DFT results

Task: estimate the r2SCAN meta-GGA result for Sr2Ca6PtAg (space group Fm-3m).
Answer: formation enthalpy -0.29 eV atom⁻¹

Q: What does r2SCAN meta-GGA give for Mg11Y (space group No. 141)?
A: The ε2 at 3 eV excluding the intraband (Drude) term is 5.7 and the ε2 at 5 eV excluding the intraband (Drude) term is 0.89.